Task: estimate the r²SCAN result for orthorhombic WNbTa$_{4}$ (space group Amm2, #38).
Answer: mean distance from Ta to its 8 nearest neighbours 2.844 Å

Q: What does r²SCAN give for TaNbW2Mo8 (space group P-1)?
A: The mean distance from Ta to its 8 nearest neighbours is 2.771 Å.

Q: What does r²SCAN give for orthorhombic BiNbTa$_{4}$ (space group Amm2, #38)?
A: The mean distance from Ta to its 8 nearest neighbours is 2.909 Å.